Al4As3InN2 in I-4m2 by r²SCAN (remark: without LO-TO splitting) → highest optical phonon frequency at Γ 552 1/cm
ZnAl2SiN4 in I-42m, on the lattice of ZnAl2GeN4 by PBEsol (remark: without LO-TO splitting) → highest optical phonon frequency at Γ 767 1/cm